First-principles data

formula & space group & method & density [g/cm³] & energy above competing phases [meV/atom] & cohesive energy [eV/atom] & states at Fermi level [per eV per atom] \\
\hline
BaAl$_2$ & #74 & r²SCAN & 3.89 & 9 & 3.36 & 0.11 \\